DFT results

CrS₂ [#160] | r²SCAN+rVV10 | area-normalized exfoliation energy 22.1 meV/Å² | energy cost per atom of exfoliating a layer 62 meV per atom | monolayer ionization energy 6.35 eV | monolayer EA 5.55 eV
Ni₂Ca₃Ba [#12] | r²SCAN+rVV10 | area-normalized exfoliation energy 56.0 meV/Å² | energy cost per atom of exfoliating a layer 240 meV per atom | single-layer electronic density of states at the Fermi energy 0.61 per eV per atom | single-layer work function Φ 2.96 eV | monolayer total magnetic moment 0.36 μB per formula unit
AuAt [#12] | r²SCAN+rVV10 | area-normalized exfoliation energy 15.2 meV/Å² | energy cost per atom of exfoliating a layer 81 meV per atom | monolayer ionization energy 4.37 eV | monolayer EA 2.95 eV
Cr2USe6 [C2/m] | r²SCAN+rVV10 | area-normalized exfoliation energy 20.6 meV/Å² | energy cost per atom of exfoliating a layer 82 meV per atom | single-layer electronic density of states at the Fermi energy 0.17 per eV per atom | single-layer work function Φ 6.03 eV
Mg₃[BPO₄(OH)₃]₂·6H₂O [#2] | r²SCAN+rVV10 | area-normalized exfoliation energy 74.3 meV/Å² | energy cost per atom of exfoliating a layer 62 meV per atom | exfoliation energy of the unrelaxed monolayer 104.0 meV/Å² | monolayer ionization energy 6.27 eV
C10H8Dy2N4O14S [C2/c] | r²SCAN+rVV10 (remark: 4f levels left out) | area-normalized exfoliation energy 46.3 meV/Å² | energy cost per atom of exfoliating a layer 50 meV per atom | exfoliation energy of the unrelaxed monolayer 56.6 meV/Å² | monolayer ionization energy 6.21 eV
Zr₂Te₄O₁₁Cl₂ [#2] | r²SCAN+rVV10 | area-normalized exfoliation energy 32.5 meV/Å² | energy cost per atom of exfoliating a layer 69 meV per atom | exfoliation energy of the unrelaxed monolayer 42.4 meV/Å²
IrSbS₄ [#12] | r²SCAN+rVV10 | area-normalized exfoliation energy 18.6 meV/Å² | energy cost per atom of exfoliating a layer 69 meV per atom | exfoliation energy E_exf referenced to a more stable stacking sequence 19.0 meV/Å²